Calculated properties

V₂MnBaAgNaO₈ (#156) was studied in PBEsol+DMFT, where its highest long-lived on-site d-electron moment in the paramagnetic (PM) phase equals 4.731 μB and its largest instantaneous d-shell moment m_inst equals 4.760 μB.

Within PBEsol+DMFT, NiYSi (#109) is found to have a highest long-lived on-site d-electron moment in the paramagnetic (PM) phase of 0.046 μB, a largest instantaneous d-shell moment m_inst of 0.994 μB and a quasiparticle mass renormalization of 1.101.

Within PBEsol+DMFT, Hf3VCo4 (P4/mmm) (-1% biaxial strain in the (001) plane) is found to have a highest long-lived on-site d-electron moment in the paramagnetic (PM) phase of 0.531 μB, a largest instantaneous d-shell moment m_inst of 1.980 μB and a quasiparticle mass renormalization of 1.727.

inverse Heusler Mn2CoGe (F-43m) (-0.75% biaxial strain in the (001) plane) was studied in PBEsol+DMFT, where its highest long-lived on-site d-electron moment in the paramagnetic (PM) phase equals 2.766 μB and its largest instantaneous d-shell moment m_inst equals 3.092 μB.